Calculations on BaMn<sub>2</sub>ThO<sub>6</sub> (space group P4/mmm) with DFT (r2SCAN) yield an energy of formation of -2.87 eV/atom.
With r2SCAN+rVV10, we obtain for Ca2(CN2)Te (space group P2/m) an energy of formation of -1.29 eV/atom.
With r2SCAN+U, we obtain for beta-manganese(II) pyrovanadate an energy of formation of -2.33 eV/atom.
With r2SCAN+rVV10, we obtain for Be<sub>2</sub>MnN<sub>2</sub> (space group I4/mmm) an energy of formation of -0.82 eV/atom.
Calculations on Ta<sub>6</sub>Ga<sub>2</sub>CN (space group Fm-3m) with DFT (r2SCAN) yield an energy of formation of -0.22 eV/atom.
Calculations on KHo<sub>2</sub>CuSe<sub>4</sub> (space group Cmcm) with DFT (r2SCAN) yield an energy of formation of -1.76 eV/atom.
Calculations on Cs<sub>2</sub>Li<sub>3</sub>CrTe<sub>4</sub> (space group Ibam) with DFT (r2SCAN) yield an energy of formation of -1.03 eV/atom.
With hybrid DFT (HSE06), we obtain for stannite Cu2ZnGeS4 (space group I-42m) an energy of formation of -0.58 eV/atom.